4H-SiC (space group P63mc), S on C's site, 4H polytype, hexagonal (h) C site, neutral, 1e20 defects/cm³ / r2SCAN + T-matrix and Boltzmann transport (remark: this method missed its lab check) / κ<sub>lat</sub> perpendicular to c at 300 K 254 W m⁻¹ K⁻¹ / κ<sub>L</sub> ∥ c at 300 K 228 W m⁻¹ K⁻¹
AlN, B<sub>i</sub>, charge state +1, free-carrier scattering neglected, directionally averaged / PBEsol (partly with r2SCAN force constants) + T-matrix and Boltzmann transport (remark: the same calculation in r2SCAN missed its lab check on dopants that give free carriers; the defect's scattering is probably a little low) / κ<sub>L</sub> at 300 K with 1 × 10¹⁷ defects/cm³ 312 W m⁻¹ K⁻¹ / lattice component of the thermal conductivity at 300 K with 1 × 10¹⁸ defects per cm³ 305 W m⁻¹ K⁻¹ / lattice thermal conductivity κ<sub>l</sub> (300 K, 1e19 defects/cm³) 259 W m⁻¹ K⁻¹ / lattice heat conductivity for 1 × 10²⁰ defects per cubic centimetre at 300 K 142 W m⁻¹ K⁻¹ / k<sub>L</sub> (300 K, defect conc. 1e21 cm⁻³) 52.3 W m⁻¹ K⁻¹
β-Si<sub>3</sub>N<sub>4</sub> (space group P6<sub>3</sub>/m, no. 176), Ge<sub>Si</sub>, q = -2, Ge relaxed off-site to a vacancy–interstitial-like geometry, no electron–phonon scattering, defect density 1e20 cm⁻³ / HSE06 (partly with r2SCAN force constants) + T-matrix and Boltzmann transport (remark: the same calculation in r2SCAN missed its lab check on dopants that give free carriers; the defect's scattering is probably a little low; may not be converged in the phonon mesh; this method makes the pure crystal's conductivity far too high) / κ<sub>lat</sub> perpendicular to c at 300 K 63.3 W m⁻¹ K⁻¹ / κ<sub>L</sub> ∥ c at 300 K 109 W m⁻¹ K⁻¹
zinc-blende GaAs (space group F-43m), Ge on Ga's site, charge +1, no free-carrier scattering / r2SCAN + T-matrix and Boltzmann transport (remark: this method missed its lab check on dopants that give free carriers; the defect's scattering is probably a little low) / κ<sub>L</sub> at 300 K with 1 × 10¹⁷ defects/cm³ 42.6 W m⁻¹ K⁻¹ / lattice component of the thermal conductivity at 300 K with 1 × 10¹⁸ defects per cm³ 42.5 W m⁻¹ K⁻¹ / lattice thermal conductivity κ<sub>l</sub> (300 K, 1e19 defects/cm³) 42.3 W m⁻¹ K⁻¹ / lattice heat conductivity for 1 × 10²⁰ defects per cubic centimetre at 300 K 40.2 W m⁻¹ K⁻¹ / k<sub>L</sub> (300 K, defect conc. 1e21 cm⁻³) 30.7 W m⁻¹ K⁻¹
monoclinic HfO2 (space group P21/c), H on O's site, threefold O site, charge +1, no free-carrier scattering, 1e20 defects/cm³, averaged over directions / HSE06 (partly with r2SCAN force constants) + T-matrix and Boltzmann transport (remark: the same calculation in r2SCAN missed its lab check on dopants that give free carriers; the host's anharmonic force constants fit less well than usual) / phonon thermal conductivity at 300 K with the defect's mass mismatch but unchanged force constants 13.0 W m⁻¹ K⁻¹
cubic diamond (C), Pt<sub>C</sub>, charge state +1, 1 unpaired electron, free-carrier scattering neglected, defect concentration 1 × 10²⁰ cm⁻³ / HSE06 (partly with r2SCAN force constants) + T-matrix and Boltzmann transport (remark: the same calculation in r2SCAN missed its lab check on dopants that give free carriers; leaves out scattering by the defect's spin or reorientation; rough, as its electronic state depends on the k-points; the force constants are rough) / phonon thermal conductivity at 300 K with the defect's mass mismatch but unchanged force constants 520 W m⁻¹ K⁻¹ / lattice thermal conductivity at 300 K with defect scattering from force-constant changes only 510 W m⁻¹ K⁻¹
MgO, Ge<sub>Mg</sub>, charge-neutral / r2SCAN + T-matrix and Boltzmann transport (remark: this method missed its lab check) / κ<sub>L</sub> at 300 K with 1 × 10¹⁷ defects/cm³ 53.8 W m⁻¹ K⁻¹ / lattice component of the thermal conductivity at 300 K with 1 × 10¹⁸ defects per cm³ 53.5 W m⁻¹ K⁻¹ / lattice thermal conductivity κ<sub>l</sub> (300 K, 1e19 defects/cm³) 51.6 W m⁻¹ K⁻¹ / lattice heat conductivity for 1 × 10²⁰ defects per cubic centimetre at 300 K 40.9 W m⁻¹ K⁻¹ / k<sub>L</sub> (300 K, defect conc. 1e21 cm⁻³) 20.2 W m⁻¹ K⁻¹
β-Ga<sub>2</sub>O<sub>3</sub>, Sb<sub>Ga</sub>, octahedrally coordinated Ga site, charge state +2, 1×10²⁰ defects per cm³, excluding scattering by free carriers, lattice constants a > c > b / HSE06 (partly with r2SCAN force constants) + T-matrix and Boltzmann transport (remark: the same calculation in r2SCAN missed its lab check on dopants that give free carriers; the defect's scattering is probably a little low) / κ<sub>L</sub> along a at 300 K 11.4 W m⁻¹ K⁻¹ / κ<sub>ph</sub> (∥ b, T = 300 K) 18.0 W m⁻¹ K⁻¹ / phonon thermal conductivity normal to the (001) plane at 300 K 15.4 W m⁻¹ K⁻¹
BN (space group F-43m, no. 216), Na<sub>i</sub>, q = +1, defect density 1×10²⁰ cm⁻³, without phonon-carrier scattering / PBEsol (partly with r2SCAN force constants) + T-matrix and Boltzmann transport (remark: the same calculation in r2SCAN missed its lab check on dopants that give free carriers; the defect's scattering is probably a little low) / κ<sub>ph</sub> at 300 K for a 20 nm phonon-boundary scattering length 49.5 W m⁻¹ K⁻¹ / κ<sub>ph</sub> at 300 K for a 100 nm phonon-boundary scattering length 104 W m⁻¹ K⁻¹ / κ<sub>ph</sub> at 300 K for a 1000 nm phonon-boundary scattering length 178 W m⁻¹ K⁻¹
rutile GeO<sub>2</sub>, Cl<sub>O</sub>, charge state +1, free-carrier scattering neglected, defect concentration 1 × 10²⁰ cm⁻³, directionally averaged / HSE06 (partly with r2SCAN force constants) + T-matrix and Boltzmann transport (remark: the same calculation in r2SCAN missed its lab check on dopants that give free carriers; rough, as an atom is too loosely held to be harmonic) / phonon thermal conductivity at 300 K with the defect's mass mismatch but unchanged force constants 50.9 W m⁻¹ K⁻¹
Si, Li<sub>i</sub>, q = +1, defect density 1×10²⁰ cm⁻³, without phonon-carrier scattering / r2SCAN + T-matrix and Boltzmann transport (remark: this method missed its lab check on dopants that give free carriers) / κ<sub>lat</sub> at 300 K with defect-induced IFC changes alone (defect mass set to zero) 139 W m⁻¹ K⁻¹
α-Al2O3 (space group R-3c), Sb on Al's site, neutral, 1e20 defects/cm³ / PBEsol (partly with r2SCAN force constants) + T-matrix and Boltzmann transport (remark: the same calculation in r2SCAN missed its lab check; may not be converged in the phonon mesh) / κ<sub>lat</sub> perpendicular to c at 300 K 25.0 W m⁻¹ K⁻¹ / κ<sub>L</sub> ∥ c at 300 K 25.0 W m⁻¹ K⁻¹
InP, Te<sub>P</sub>, q = +1, defect density 1×10²⁰ cm⁻³, without phonon-carrier scattering / PBEsol (partly with r2SCAN force constants) + T-matrix and Boltzmann transport (remark: the same calculation in r2SCAN missed its lab check on dopants that give free carriers; the defect's scattering is probably a little low) / κ<sub>ph</sub> at 300 K for a 20 nm phonon-boundary scattering length 3.64 W m⁻¹ K⁻¹ / κ<sub>ph</sub> at 300 K for a 100 nm phonon-boundary scattering length 7.64 W m⁻¹ K⁻¹ / κ<sub>ph</sub> at 300 K for a 1000 nm phonon-boundary scattering length 13.7 W m⁻¹ K⁻¹
rutile SnO2 (space group P42/mnm), Nb on Sn's site, charge +1, no free-carrier scattering, averaged over directions / PBEsol (partly with r2SCAN force constants) + T-matrix and Boltzmann transport (remark: the same calculation in r2SCAN missed its lab check on dopants that give free carriers; the defect's scattering is probably a little low; the change in the bonds probably reaches beyond the atoms calculated) / κ<sub>L</sub> at 300 K with 1 × 10¹⁷ defects/cm³ 38.4 W m⁻¹ K⁻¹ / lattice component of the thermal conductivity at 300 K with 1 × 10¹⁸ defects per cm³ 38.3 W m⁻¹ K⁻¹ / lattice thermal conductivity κ<sub>l</sub> (300 K, 1e19 defects/cm³) 37.6 W m⁻¹ K⁻¹ / lattice heat conductivity for 1 × 10²⁰ defects per cubic centimetre at 300 K 33.3 W m⁻¹ K⁻¹ / k<sub>L</sub> (300 K, defect conc. 1e21 cm⁻³) 20.3 W m⁻¹ K⁻¹
zinc-blende GeSi, vanadium atom occupying a Si lattice site, ordered model, q = -1, spin moment 2 μ<sub>B</sub>, without phonon-carrier scattering, n<sub>def</sub> = 1×10²⁰ cm⁻³ / r2SCAN + T-matrix and Boltzmann transport (remark: this method missed its lab check on dopants that give free carriers; leaves out scattering by the defect's spin or reorientation; the real, disordered material conducts heat much less well) / phonon thermal conductivity at 300 K with the defect's mass mismatch but unchanged force constants 113 W m⁻¹ K⁻¹ / lattice thermal conductivity at 300 K with defect scattering from force-constant changes only 53.5 W m⁻¹ K⁻¹